| Compound | Space group | Case | Functional | Result | measured |
|---|---|---|---|---|---|
| KAgTiF6 | P312 | - | HSE06 | computed bandgap energy 4.62 eV | - |
| As2S5 | Fdd2 | - | r2SCAN | lowest zone-centre optic mode frequency (negative when imaginary) 23.79 cm⁻¹; mean clamped-ion dielectric constant 4.741; directionally averaged long-wavelength refractive index 2.177 | As2S5 (amorphous): refractive index = 2.2 (at 633 nm) |
| Zn2Ga3AlO8 | R-3m | +3% biaxial strain in the (0001) plane | WC | computed bandgap energy 2.54 eV | - |
| rhombohedral Al4C3 | R-3m | +2.4% uniaxial strain along [11-20] | r2SCAN | c 24.87 Å; density ρ 2.948 g/cm^3; average distance from each atom to its closest neighbor 1.960 Å; shortest Al–neighbor distance in the first coordination shell 1.914 Å; longest center-to-vertex distance in the Al coordination polyhedron 2.201 Å; mean strain normal to the load axis -0.499 % | unstrained Al4C3 (D7_1 type, R-3m): a = 3.33, c = 24.98 Å; unstrained Al4C3 (R-3m): density = 2.99 g/cm³ (theoretical density) |